DFT-r2SCAN predicts that Na6 O5 Zr1 [I4mm] has a splitting of the top two valence bands of 0.38 eV.

r2SCAN+rVV10 gives LiGaCl4 (lithium tetrachlorogallate) [I-4] a splitting of the top two valence bands of 0.00 eV.

DFT-r2SCAN gives K1 O3 Rb1 Zr1 [C2/c] a splitting of the top two valence bands of 0.05 eV.

r2SCAN+rVV10 gives HfW2O8 (hafnium tungstate) [P-3m1] a splitting of the top two valence bands of 0.00 eV.